crystal & symmetry & system & functional & remark & engineering shear strain at the peak stress [%] \\
\hline
sodium chloride & Fm-3m & in shear on (111) along [11-2], other stresses relaxed & RPBE & not checked against measurements; in r2SCAN an instability sets in before the peak & 36.8 \\
Ti2AlC & P63/mmc & MAX-phase structure, in shear on (10-10) along [-12-10], other stresses relaxed & PBEsol & not checked against measurements & 20 \\